Calculated properties

Compound & Symmetry & Case & Method & Remark & Result \\
\hline
diamond-cubic Ge & Fd$\bar{3}$m & V$_{Ge}$-V$_{Ge}$, total magnetization (μB): 2 for q = -2, 1 for q = -3 & HISS + one-dimensional multiphonon theory with HSE06 coupling & the spin is unsure; a lower electronic state was found; a real capture probably passes through an excited state; other routes probably dominate; such values missed their lab check badly, and real capture can be far faster & direct MPE electron capture cross section at room temperature (initial charge -2) 1.3e-19 cm² \\
tetragonal SrTiO3 & I4/mcm & Cr on Ti's site, net spin 1 μB at charge +1 and 2 μB at charge 0 & DD-r2SCAN + one-dimensional multiphonon theory with HSE06 coupling & the carrier changes its orbital on the way; depends on the cell's size; may include a distortion of the host itself; from an extrapolated curve; such values missed their lab check badly, and real capture can be far faster & hole capture cross-section σ$_p$ at room temperature via direct multiphonon emission, defect charge q = 0 before capture 8.8e-15 cm² \\
cuprite (Cu$_2$O) & - & N$_{O}$, total magnetization (μB): 1 for q = 0, 0 for q = -1 & HISS + one-dimensional multiphonon theory with HSE06 coupling & the carrier changes its orbital on the way; from an extrapolated curve; other routes probably dominate; such values missed their lab check badly, and real capture can be far faster & hole capture cross-section σ$_p$ at room temperature via direct multiphonon emission, defect charge q = -1 before capture 1.2e-22 cm² \\
beta-Si$_3$N$_4$ & - & B$_{Si}$-C$_{N}$, 3-fold Si-coordinated N site, mean distance 1.73 Å, total magnetic moment 1 μB for q = +1 and 0 μB for q = 0 & r2SCAN + one-dimensional multiphonon theory with HSE06 coupling & from an extrapolated curve; such values missed their lab check badly, and real capture can be far faster & hole capture cross-section σ$_p$ at room temperature via direct multiphonon emission, defect charge q = 0 before capture 4.9e-21 cm² \\
wurtzite AlN & P6$_3$mc & Ge$_{Al}$-V$_{N}$, total magnetization (μB): 0 for q = +2, 1 for q = +1 & r2SCAN + one-dimensional multiphonon theory with HSE06 coupling & from an extrapolated curve; other routes probably dominate; such values missed their lab check badly, and real capture can be far faster & direct MPE electron capture cross section at room temperature (initial charge +2) 1.8e-19 cm² \\
monoclinic HfO$_2$ & P2$_1$/c & V$_{O}$-V$_{O}$, on O bonded to 4 Hf at 2.20 Å on average and O bonded to 4 Hf at 2.20 Å on average, magnetization 0 μB per cell at charge 0 and 1 μB per cell at charge -1, not the lowest-energy form at charge 0 & HSE06 + one-dimensional multiphonon theory & other routes probably dominate; such values missed their lab check badly, and real capture can be far faster & direct MPE electron capture cross section at room temperature (initial charge 0) 3.9e-18 cm²; direct MPE electron capture cross section at 150 K (initial charge 0) 5.3e-18 cm²; direct MPE electron capture cross section at 450 K (initial charge 0) 3.1e-18 cm²; electron trapping coefficient at room temperature via direct multiphonon emission, trap charge state 0 prior to capture 3.6e-11 cm³/s; thermal activation energy of σ$_n$ near 300 K, electron capture at q = 0 -0.01 eV \\
zinc-blende InP & F-43m & Sb on In's site, net spin 0 μB at charge +2 and 1 μB at charge +1 & HSE06 + one-dimensional multiphonon theory & other routes probably dominate; depends on where the coupling is taken; such values missed their lab check badly, and real capture can be far faster & hole capture cross-section σ$_p$ at room temperature via direct multiphonon emission, defect charge q = +1 before capture 4.7e-22 cm²; hole capture cross-section σ$_p$ at 150 K via direct multiphonon emission, defect charge q = +1 before capture 5.5e-24 cm²; hole capture cross-section σ$_p$ at 450 K via direct multiphonon emission, defect charge q = +1 before capture 7.5e-21 cm²; direct multiphonon hole capture coefficient at room temperature for the defect in charge state +1 6.6e-15 cm³/s; local Arrhenius activation energy of the cross-section for capturing a hole at charge +1, near 300 K 0.18 eV \\
A-La$_2$O$_3$ & - & Bi$_{La}$, total magnetization (μB): 0 for q = +2, 1 for q = +1 & r2SCAN + one-dimensional multiphonon theory with HSE06 coupling & one charge is never the lowest (negative U); one vibration describes it poorly; the host also self-traps holes; from an extrapolated curve; such values missed their lab check badly, and real capture can be far faster & hole capture cross-section σ$_p$ at room temperature via direct multiphonon emission, defect charge q = +1 before capture 1.6e-18 cm² \\
Si-I & - & Au$_{Si}$-Ge$_{Si}$, spin state with total moment 3 μB for defect charge 0 and 2 μB for defect charge -1, metastable form of the defect at charge -1 & DD-r2SCAN + one-dimensional multiphonon theory with HSE06 coupling & the spin is unsure; the pair isn't bound at some charges; from an extrapolated curve; other routes probably dominate; such values missed their lab check badly, and real capture can be far faster & direct MPE electron capture cross section at room temperature (initial charge 0) 1.3e-18 cm²; hole capture cross-section σ$_p$ at room temperature via direct multiphonon emission, defect charge q = -1 before capture 1.7e-22 cm² \\
wurtzite ZnO & - & C$_{O}$, spin state with total moment 1 μB for defect charge +3 and 0 μB for defect charge +2, metastable form of the defect at charge +3 & r2SCAN + one-dimensional multiphonon theory with HSE06 coupling & one charge is never the lowest (negative U); the repulsion is overstated; such values missed their lab check badly, and real capture can be far faster & hole capture cross-section σ$_p$ at room temperature via direct multiphonon emission, defect charge q = +2 before capture 1.6e-23 cm² \\
InGaZnO$_4$ (indium gallium zinc oxide) & P2/m & Al$_{Zn}$-Li$_{Zn}$, cation-ordered cell, M = 1 μB at charge +1, M = 0 μB at charge 0 & HISS + one-dimensional multiphonon theory with HSE06 coupling & other routes probably dominate; such values missed their lab check badly, and real capture can be far faster & direct MPE electron capture cross section at room temperature (initial charge +1) 2e-22 cm² \\
alpha-GaN & - & P$_{N}$-V$_{N}$, total magnetization (μB): 0 for q = +3, 1 for q = +2 & HSE06 + one-dimensional multiphonon theory & one charge is never the lowest (negative U); the repulsion is overstated; such values missed their lab check badly, and real capture can be far faster & hole capture cross-section σ$_p$ at room temperature via direct multiphonon emission, defect charge q = +2 before capture 3.9e-20 cm²; hole capture cross-section σ$_p$ at 150 K via direct multiphonon emission, defect charge q = +2 before capture 1.4e-21 cm²; hole capture cross-section σ$_p$ at 450 K via direct multiphonon emission, defect charge q = +2 before capture 1.7e-19 cm²; direct multiphonon hole capture coefficient at room temperature for the defect in charge state +2 3.9e-13 cm³/s; local Arrhenius activation energy of the cross-section for capturing a hole at charge +2, near 300 K 0.10 eV \\
cubic CdTe & - & Pb$_{Cd}$, total magnetization (μB): 0 for q = +2, 1 for q = +1 & DD-r2SCAN + one-dimensional multiphonon theory with HSE06 coupling & other routes probably dominate; such values missed their lab check badly, and real capture can be far faster & hole capture cross-section σ$_p$ at room temperature via direct multiphonon emission, defect charge q = +1 before capture 1.6e-20 cm² \\
α-quartz GeO$_2$ & P3$_1$21 & V$_{O}$, spin state with total moment 1 μB for defect charge +1 and 0 μB for defect charge 0, metastable form of the defect at charge +1 & HSE06 + one-dimensional multiphonon theory & one charge is never the lowest (negative U); such values missed their lab check badly, and real capture can be far faster & hole capture cross-section σ$_p$ at room temperature via direct multiphonon emission, defect charge q = 0 before capture 3.1e-15 cm²; hole capture cross-section σ$_p$ at 150 K via direct multiphonon emission, defect charge q = 0 before capture 4.7e-15 cm²; hole capture cross-section σ$_p$ at 450 K via direct multiphonon emission, defect charge q = 0 before capture 2.3e-15 cm²; direct multiphonon hole capture coefficient at room temperature for the defect in charge state 0 1.1e-08 cm³/s; local Arrhenius activation energy of the cross-section for capturing a hole at charge 0, near 300 K -0.02 eV \\
cubic Y2O3 & Ia-3 & Bi on Y's site, on the Y site with 6 O neighbours at a mean 2.28 Å, net spin 0 μB at charge -2 and 1 μB at charge -3, in a metastable form at charge -3 & DD-r2SCAN + one-dimensional multiphonon theory with HSE06 coupling & one charge is never the lowest (negative U); such values missed their lab check badly, and real capture can be far faster & direct MPE electron capture cross section at room temperature (initial charge -2) 2.2e-22 cm² \\
BN & F$\bar{4}$3m & Si$_{B}$, total magnetization (μB): 1 for q = 0, 0 for q = -1 & HISS + one-dimensional multiphonon theory with HSE06 coupling & one charge is never the lowest (negative U); from an extrapolated curve; such values missed their lab check badly, and real capture can be far faster & direct MPE electron capture cross section at room temperature (initial charge 0) 2.8e-20 cm² \\
sinoite (Si$_2$N$_2$O) & - & Mn$_{Si}$, total magnetization (μB): 3 for q = 0, 4 for q = -1 & HSE06 + one-dimensional multiphonon theory & from an extrapolated curve; other routes probably dominate; such values missed their lab check badly, and real capture can be far faster & hole capture cross-section σ$_p$ at room temperature via direct multiphonon emission, defect charge q = -1 before capture 3.2e-16 cm²; hole capture cross-section σ$_p$ at 150 K via direct multiphonon emission, defect charge q = -1 before capture 3.8e-16 cm²; hole capture cross-section σ$_p$ at 450 K via direct multiphonon emission, defect charge q = -1 before capture 4.5e-16 cm²; direct multiphonon hole capture coefficient at room temperature for the defect in charge state -1 2.5e-09 cm³/s; local Arrhenius activation energy of the cross-section for capturing a hole at charge -1, near 300 K 0.01 eV \\
low quartz (SiO$_2$) & - & Ge$_{Si}$-H$_{i}$, total magnetization (μB): 1 for q = 0, 0 for q = -1 & r2SCAN + one-dimensional multiphonon theory with HSE06 coupling & it has rearranged away from the named sites; one charge is never the lowest (negative U); from an extrapolated curve; other routes probably dominate; such values missed their lab check badly, and real capture can be far faster & hole capture cross-section σ$_p$ at room temperature via direct multiphonon emission, defect charge q = -1 before capture 5.7e-21 cm² \\
3C-GaP & - & Ga$_{P}$, total magnetization (μB): 3 for q = +1, 2 for q = 0 & DD-r2SCAN + one-dimensional multiphonon theory with HSE06 coupling & the spin is unsure; such values missed their lab check badly, and real capture can be far faster & hole capture cross-section σ$_p$ at room temperature via direct multiphonon emission, defect charge q = 0 before capture 1.2e-14 cm² \\
wurtzite BeO & P6$_3$mc & F$_{O}$, spin state with total moment 1 μB for defect charge -2 and 0 μB for defect charge -3, metastable form of the defect at charge -2 & DD-r2SCAN + one-dimensional multiphonon theory with HSE06 coupling & it has rearranged away from the named sites; one charge is never the lowest (negative U); one vibration describes it poorly; the repulsion is overstated; depends on where the coupling is taken; such values missed their lab check badly, and real capture can be far faster & direct MPE electron capture cross section at room temperature (initial charge -2) 6.9e-20 cm² \\
cubic ZnS & - & Ge$_{Zn}$, total magnetization (μB): 0 for q = +2, 1 for q = +1 & DD-r2SCAN + one-dimensional multiphonon theory with HSE06 coupling & from an extrapolated curve; other routes probably dominate; such values missed their lab check badly, and real capture can be far faster & direct MPE electron capture cross section at room temperature (initial charge +2) 2e-18 cm² \\
zinc-blende GaSb & - & V$_{Ga}$, total magnetization (μB): 1 for q = -2, 0 for q = -3 & DD-r2SCAN + one-dimensional multiphonon theory with HSE06 coupling & depends on the cell's size; other routes probably dominate; such values missed their lab check badly, and real capture can be far faster & direct MPE electron capture cross section at room temperature (initial charge -2) 1.6e-18 cm² \\
monoclinic Ga$_2$O$_3$ & - & F$_{O}$-V$_{Ga}$, Ga site: 4-fold O coordination, mean distance 1.84 Å, O site: 3-fold Ga coordination, mean distance 1.91 Å, net moment 1 μB (q = -1) and 0 μB (q = -2), metastable geometry for q = -2 & HSE06 + one-dimensional multiphonon theory & the host also self-traps holes; from an extrapolated curve; other routes probably dominate; such values missed their lab check badly, and real capture can be far faster & hole capture cross-section σ$_p$ at room temperature via direct multiphonon emission, defect charge q = -2 before capture 1.1e-16 cm²; hole capture cross-section σ$_p$ at 150 K via direct multiphonon emission, defect charge q = -2 before capture 7.4e-17 cm²; hole capture cross-section σ$_p$ at 450 K via direct multiphonon emission, defect charge q = -2 before capture 2e-16 cm²; direct multiphonon hole capture coefficient at room temperature for the defect in charge state -2 6.3e-10 cm³/s; local Arrhenius activation energy of the cross-section for capturing a hole at charge -2, near 300 K 0.03 eV \\
α-Al2O3 & R-3c & Au on Al's site, net spin 0 μB at charge +2 and 1 μB at charge +1 & DD-r2SCAN + one-dimensional multiphonon theory with HSE06 coupling & such values missed their lab check badly, and real capture can be far faster & hole capture cross-section σ$_p$ at room temperature via direct multiphonon emission, defect charge q = +1 before capture 3.6e-23 cm² \\
4H-SiC & - & V$_{Si}$-F$_{i}$, Si_k site, net magnetic moment 2 μB when the charge is -1 and 1 μB when it is -2 & HSE06 + one-dimensional multiphonon theory & the spin is unsure; from an extrapolated curve; such values missed their lab check badly, and real capture can be far faster & direct MPE electron capture cross section at room temperature (initial charge -1) 2.8e-18 cm²; direct MPE electron capture cross section at 150 K (initial charge -1) 6.8e-19 cm²; direct MPE electron capture cross section at 450 K (initial charge -1) 5.3e-18 cm²; electron trapping coefficient at room temperature via direct multiphonon emission, trap charge state -1 prior to capture 5.5e-11 cm³/s; thermal activation energy of σ$_n$ near 300 K, electron capture at q = -1 0.05 eV \\
hafnon (HfSiO$_4$) & - & vanadium incorporated on the Hf sublattice, total magnetization (μB): 0 for q = +1, 1 for q = 0 & r2SCAN + one-dimensional multiphonon theory with HSE06 coupling & such values missed their lab check badly, and real capture can be far faster & hole capture cross-section σ$_p$ at room temperature via direct multiphonon emission, defect charge q = 0 before capture 1.1e-16 cm² \\
rutile TiO2 & P42/mnm & vanadium (V, which isn't a vacancy) on Ti's site, net spin 0 μB at charge +1 and 1 μB at charge 0 & HSE06 + one-dimensional multiphonon theory & depends on the cell's size; from an extrapolated curve; other routes probably dominate; such values missed their lab check badly, and real capture can be far faster & direct MPE electron capture cross section at room temperature (initial charge +1) 2.2e-16 cm²; direct MPE electron capture cross section at 150 K (initial charge +1) 2.8e-16 cm²; direct MPE electron capture cross section at 450 K (initial charge +1) 1.9e-16 cm²; electron trapping coefficient at room temperature via direct multiphonon emission, trap charge state +1 prior to capture 2.7e-09 cm³/s; thermal activation energy of σ$_n$ near 300 K, electron capture at q = +1 -0.01 eV \\
bixbyite In2O3 & Ia-3 & Os on In's site, on the In site with 6 O neighbours at a mean 2.18 Å, net spin 3 μB at charge +2 and 2 μB at charge +1 & HSE06 + one-dimensional multiphonon theory & near or past the s-wave limit, so it only shows fast capture; depends on where the coupling is taken; such values missed their lab check badly, and real capture can be far faster & direct MPE electron capture cross section at room temperature (initial charge +2) 8.7e-14 cm²; direct MPE electron capture cross section at 150 K (initial charge +2) 1.7e-13 cm²; electron trapping coefficient at room temperature via direct multiphonon emission, trap charge state +2 prior to capture 2.2e-06 cm³/s; thermal activation energy of σ$_n$ near 300 K, electron capture at q = +2 -0.02 eV \\
HfZrO4 & Pc & C on O's site next to interstitial H, on the O site with 2 Hf + 1 Zr neighbours at a mean 2.11 Å, net spin 1 μB at charge 0 and 0 μB at charge -1, in a metastable form at charge -1 & HISS + one-dimensional multiphonon theory with HSE06 coupling & one charge is never the lowest (negative U); depends on where the coupling is taken; such values missed their lab check badly, and real capture can be far faster & direct MPE electron capture cross section at room temperature (initial charge 0) 1.3e-22 cm² \\
rhombohedral perovskite AlLaO$_3$ & - & V$_{Al}$, total magnetization (μB): 1 for q = -2, 0 for q = -3 & DD-r2SCAN + one-dimensional multiphonon theory with HSE06 coupling & one charge is never the lowest (negative U); the carrier changes its orbital on the way; from an extrapolated curve; near or past the s-wave limit, so it only shows fast capture; such values missed their lab check badly, and real capture can be far faster & hole capture cross-section σ$_p$ at room temperature via direct multiphonon emission, defect charge q = -3 before capture 1.3e-13 cm² \\